DFT results

DFT (r2SCAN) predicts that diffusion of interstitial Sb in zircon-type ZrSiO$_{4}$ (1- charge state) has a migration barrier (along [0 0 1]) of 0.39 eV and a upper bound on the migration barrier (in all three dimensions) of 1.16 eV.

DFT (r2SCAN) gives a (001)-oriented surface of V$_{6}$ZnAl$_{5}$ (Immm, #71) (V$_{2}$Al-terminated, with Al beneath) an outer atoms move out from slab middle (V) of -0.08 Å and an outer atoms move out from slab middle (Al) of 0.08 Å.